DFT results

* TlAlTe2 [I-42d]: r²SCAN+rVV10 average volume per atom 33.7 Å³/atom